First-principles data

Within r2SCAN+SOC, HfPd in #51 is found to have a density of states within about 0.2 eV of the Fermi level of 0.733 states/eV per atom and a mean Fermi velocity of 4.112 10⁵ m/s.